Computed values

r2SCAN-D4//ωB97X-D3(BJ) predicts that the homogeneous gas-phase protolytic reaction between SiH₂Br₂ and H₂ producing SiH₃Br and HBr (remark: the same calculation in ωB97M-V missed its lab check on activation energies) has an activation enthalpy ΔH‡ at 298 K for the singlet pathway from isolated reactants of 191.3 kJ/mol.
PW6B95-D3(BJ)//ωB97X-D3(BJ) predicts that the gas-phase oxidative-addition pathway from RhH(PF₃)₃ + HCl to RhH₂Cl(PF₃)₃ (remark: the same calculation in ωB97M-V missed its lab check on activation energies) has an activation enthalpy ΔH‡ at 298 K for the singlet pathway from isolated reactants of 24.2 kJ/mol.
CCSD(T)//ωB97X-D3(BJ) gives the homogeneous gas-phase protolytic reaction between W(OH)₃Cl₂ and H₂O producing W(OH)₄Cl and HCl (remark: the same calculation in ωB97M-V missed its lab check on activation energies; a structure keeps a stray imaginary mode; strong spin-orbit coupling is left out; its basis overbinds saddles with such heavy atoms, so the barrier is probably too low) an activation enthalpy at 298 K relative to the separated reactants on the doublet surface of 14.8 kJ/mol.
ωB97M-V//ωB97X-D3(BJ) gives the gas-phase formation of MoH₄Cl and SiH₃Cl from MoH₃Cl₂ and SiH₄ via ligand exchange (remark: not checked against measurements; the saddle lies below the separated products; a lower saddle may exist) an activation enthalpy at 298 K relative to the separated reactants on the doublet surface of 61.2 kJ/mol.
ωB97M-V//ωB97X-D3(BJ) gives gas-phase V(N(CH₃)₂)4 + CH₃OH → V(N(CH₃)₂)3(CH₃O) + HN(CH₃)₂ (remark: this method missed its lab check on activation energies) an activation enthalpy at 298 K relative to the separated reactants on the doublet surface of 10.8 kJ/mol.
ωB97M-V//ωB97X-D3(BJ) predicts that the homogeneous gas-phase protolytic reaction between WCl₅ and CH₃CH₂OH producing W(CH₃CH₂O)Cl₄ and HCl (remark: this method missed its lab check on activation energies; strong spin-orbit coupling is left out) has an activation enthalpy at 298 K relative to the separated reactants on the doublet surface of -17.7 kJ/mol.
PBE0-D3(BJ)//ωB97X-D3(BJ) predicts that the gas-phase oxidative-addition pathway from Co(CH₂CHCH₂)(CO)₂ + CH₃OH to CoH(CH₂CHCH₂)(CH₃O)(CO)₂ (remark: the same calculation in ωB97M-V missed its lab check on activation energies) has an activation enthalpy ΔH‡ at 298 K for the singlet pathway from isolated reactants of 134.1 kJ/mol.
PW6B95-D3(BJ)//ωB97X-D3(BJ) gives the gas-phase ligand exchange Ti(CH3)Cl3 + Al(N(CH3)2)3 → Ti(N(CH3)2)Cl3 + Al(N(CH3)2)2(CH3) (remark: not checked against measurements) an activation enthalpy ΔH‡ at 298 K for the singlet pathway from isolated reactants of -26.9 kJ/mol.